B20 cobalt monogermanide (001), 6.9 Å thin film by PET-OMat-S (machine-learned potential) → E_surf 1.26 J m⁻²